Calculated properties

Q: What does SevenNet-l3i5 (machine-learned potential) give for F substituting for O in YAuO2 (space group P63/mmc) (under -1.5% of biaxial strain in the (0001) plane, 1 in 16)?
A: The substitution energy E_sub is -0.19 eV.

Q: What does DFT (r2SCAN) give for Pb-site Sb in rock-salt PbS (1 of 16 replaced)?
A: The lattice parameter a is 5.981 Å, the doped-site bond distance d_avg, averaged over the 6 nearest neighbours is 2.920 Å and the ΔV/V (per-atom volumes) is 0.289 %.

Task: estimate the PET-OMat-S (machine-learned potential) result for a neutral In vacancy defect (site 2 of 2) in AlIn2Sc3N6 (space group P3m1) (36-atom host supercell, chemical potentials taken from the elemental phases).
Answer: E_f 6.12 eV

Task: estimate the PBE+D3(BJ) result for a neutral Mo vacancy (next to 6 Se) in WMoSe3Te (space group P3m1) (36-atom cell) (remark: doubtful).
Answer: total spin moment ms of the cell 0.335 μB and largest local magnetic moment (spin contribution) 0.055 μB

Task: estimate the DFT (LDA) result for the (010) facet of MoTa (space group Cmmm) (slab thickness = 7.0 Å) (remark: doubtful: it includes the strain energy of another functional's geometry).
Answer: specific surface energy 3.20 J m-2

Q: What does TPSS give for the (100) surface of Cd2ZnS2Se (space group I-4m2) (8.1 Å film)?
A: The ionization potential is 5.71 eV.

Task: estimate the CHGNet 0.3.0 (machine-learned potential) result for the (11-20) facet of AlGaN2 (space group R3m) (slab thickness = 4.7 Å).
Answer: specific surface energy 1.37 J m-2

Q: What does GLLB-SC give for MoWS3Se (space group Cm)?
A: The calculated band-gap energy is 1.38 eV.

Q: What does DFT-PBEsol give for the (11-20) facet of GeSiCSn (space group P3m1) (slab thickness = 7.4 Å)?
A: The ionization potential is 4.60 eV.

Q: What does DFT-PBEsol give for the (001) surface of rock-salt LiBr (space group Fm-3m) (13.8 Å film)?
A: The ionization potential is 6.57 eV.

Q: What does EAM (force field) give for FePd (space group R-3m)?
A: The V/N is 13.3 Å³ per atom.

Task: estimate the r²SCAN+rVV10 result for In2SeS (space group Cm).
Answer: V/N 28.0 Å³ per atom

Task: estimate the DFT (LDA) result for a substitutional Pt dopant in β-Co (1 of 27 replaced).
Answer: electronic density of states near the Fermi level (within about 0.4 eV) 1.292 states/eV per atom, spin polarisation near the Fermi level -40.87 %, total spin moment ms of the cell 40.81 μB and largest local magnetic moment (spin contribution) 1.615 μB

Task: estimate the PBE+D3(BJ) result for a nanosheet of ZrHf3Se7Te (space group Cm) (1L).
Answer: average nearest-neighbour interatomic distance 2.685 Å, geometric thickness (center to center of the outermost atoms) 3.513 Å, lattice parameter a 3.746 Å and lattice constant b 13.02 Å

Q: What does rev-vdW-DF2 give for S-site P (site 1 of 4) in MoTaS4 (space group P-3m1) (1 of 24 replaced) (remark: doubtful: the average over energy may be far from the value at the Fermi level itself, and can even change the other way)?
A: The electronic density of states near the Fermi level (within about 0.4 eV) is 0.334 states/eV per atom.

Q: What does PBE+D3 give for the (0001) facet of alpha-quartz GeO2 (space group P3221) (slab thickness = 7.6 Å)?
A: The ionization potential is 8.09 eV.

Task: estimate the DFT-PBEsol result for Hf-site Ta in TiHfO4 (space group C2/m) (1 of 6 replaced).
Answer: lattice parameter a 10.70 Å, lattice constant b 3.904 Å, lattice parameter c 7.729 Å, doped-site bond distance d_avg, averaged over the 6 nearest neighbours 1.980 Å and ΔV/V (per-atom volumes) -0.522 %

Q: What does DFT (r2SCAN) give for HfN (space group P63/mmc) (remark: doubtful: it includes the strain energy of another functional's geometry)?
A: The formation enthalpy is -1.97 eV/atom.
Experiment gives HfN (Fm-3m) a formation enthalpy of -373.6 kJ/mol (298.15 K).

Q: What does DFT-PBEsol give for Ge2PbSiN4O2 (space group P1)?
A: The mass density is 5.302 g cm⁻³, the average nearest-neighbour interatomic distance is 1.779 Å, the lattice parameter a is 5.197 Å, the lattice constant b is 5.619 Å, the lattice parameter c is 5.645 Å and the mean bond length at the Si site for 4-fold coordination is 1.717 Å.

Q: What does SevenNet-l3i5+D3(BJ) (machine-learned potential) give for SrBa3F4Cl4 (space group I4mm)?
A: The bulk modulus B is 44 GPa.

Task: estimate the DFT-PBEsol result for a (110)-oriented film of Au2La (roughly 8 Å in thickness, outermost Au sites occupied by Zn).
Answer: calculated band-gap energy 0.00 eV

Q: What does DFT-PBEsol give for a neutral N vacancy defect in NbTaCN (space group R3m) (28 atoms/cell)?
A: The electronic density of states near the Fermi level (within about 0.4 eV) is 0.322 states/eV per atom.

Q: What does HSE06@PBE give for Al8As7P (space group P3m1)?
A: The calculated band-gap energy is 2.38 eV.

Task: estimate the PBEsol+D3(BJ) result for a neutral Se self-interstitial in BiSb3Se3Te3 (space group Cm) (30 atoms/cell).
Answer: calculated energy of the lowest unoccupied state relative to the highest occupied state 0.139 eV